crystal; symmetry; system; method; remark; result
jeremejevite Al6(BO3)5F3; -; evaluated at temperature T = 300 K; r2SCAN; -; "median group velocity of heat-carrying phonons along the direction of highest thermal conductivity 4.5 km/s; median τph (heat carriers, highest-κ direction) 14 ps"
hexagonal SmMgTl; P-62m; n-type carriers; r2SCAN + SOC; The undoped crystal's own electrons and holes change the coefficient by 10 μV/K or more up to 10²⁰ per cm³ at 300 K, up to 10²¹ at 600 K and up to 10²¹ at 900 K, and the second set's often at heavier doping and lower temperature too. Those values hang on the overlap, and on giving electrons and holes the same relaxation time. r2SCAN can close a real gap. In the DFT code and without spin-orbit coupling, HSE06 gives these bands no gap; "thermopower at 300 K for a doping level of 1e+18 cm⁻³ -41 μV K⁻¹; thermopower at 300 K for a doping level of 1e+19 cm⁻³ -41 μV K⁻¹; thermopower at 300 K for a doping level of 1e+20 cm⁻³ -41 μV K⁻¹; thermopower at 300 K for a doping level of 1e+21 cm⁻³ -38 μV K⁻¹"
tetragonal SrIr2In2; I4/mmm; -; r2SCAN; -; maximum phonon energy 27 meV
tetragonal SrV4O9; P4/n; O 1s core level; HSE06; -; binding energy below the valence band edge 528.07 eV
tetragonal MgPt5P; P4/mmm; -; r2SCAN; -; maximum phonon energy 41 meV
La6IrO12; R-3; -; r2SCAN and HSE06; -; "strongest IR peak position 316 cm⁻¹; intensity of the strongest IR band 5873 km/mol; combined IR intensity of all vibrational modes 21249 km/mol; highest polar LO phonon frequency 639 cm⁻¹"
hexagonal Li3P; P63/mmc; evaluated at temperature T = 300 K; r2SCAN; -; "frequency ω at which the normalized cumulative κL of 100 nm grains reaches 50% 117 cm⁻¹; frequency ω at which the normalized cumulative κL of 100 nm grains reaches 90% 246 cm⁻¹"
orthorhombic Li3RhH4; Cmcm; -; r2SCAN + SOC; The undoped crystal's own electrons and holes change the coefficient by 10 μV/K or more up to 10¹⁹ per cm³ at 600 K and up to 10²⁰ at 900 K, and the second set's often at heavier doping and lower temperature too. Those values, of which some even have their sign reversed, hang on the gap, and on giving electrons and holes the same relaxation time. r2SCAN usually makes a gap too narrow. HSE06 gives these bands a gap of 1.00 eV; "Seebeck coefficient S of the undoped material at 300 K -197 μV K⁻¹; Seebeck coefficient S of the undoped material at 600 K -73 μV K⁻¹; Seebeck coefficient S of the undoped material at 900 K -42 μV K⁻¹"